| Crystal | Symmetry | Theory | Remark | Enthalpy of mixing ΔH<sub>mix</sub> from the F-43m end members SiGe and SiC [meV/atom] |
|---|---|---|---|---|
| Si<sub>4</sub>Ge<sub>3</sub>C | #215 | DFT-r2SCAN | doubtful: it includes the strain energy of another functional's geometry | 283.6 |
| Si<sub>2</sub>GeC | #115 | DFT-PBE | doubtful: the cell and its end members may not have kept one structure | 426.6 |